[r²SCAN] β-KSiH3(210) surface: E_vac − E_VBM = 4.39 eV
[r²SCAN] SrCa2MgSi2O8(0001) surface [No. 147]: γ_surf = 1.35 J/m^2
[r²SCAN+rVV10] Hf2ZrN4 [Pnma]: magnetic moment = 0.00 Bohr magnetons per atom
[r²SCAN+rVV10] BiScO3 [No. 161]: magnetic moment = 0.00 Bohr magnetons per atom
[r²SCAN+DMFT at 600 K with a fixed double counting, paramagnetic] Ti2Ge [No. 189]: Eg (DMFT, paramagnetic) = 0.0 eV, DMFT mass enhancement = 1.20, γ_DMFT per f.u. = 4.5 mJ/(mol K²), largest single-axis instantaneous local moment from dynamical mean-field theory = 1.62 Bohr magnetons, largest screened local moment along one axis from paramagnetic DMFT = 0.13 Bohr magnetons
[r²SCAN+rVV10] Mg2ZnS3 [Cmc21]: average volume per atom = 21.4 Å³ per atom
[r²SCAN] MnGa [No. 166]: average volume per atom = 14.6 Å³ per atom
[r²SCAN+rVV10] cubic K2TeBr6 [No. 225], element: Br: principal EFG component Vzz at Br = 35.26 10²¹ V/m², field-gradient asymmetry (Vxx − Vyy)/Vzz at the Br nucleus = 0.00, ⁷⁹Br nuclear quadrupole coupling constant = 263.2 MHz, nuclear quadrupole resonance frequency of ⁷⁹Br = 131.6 MHz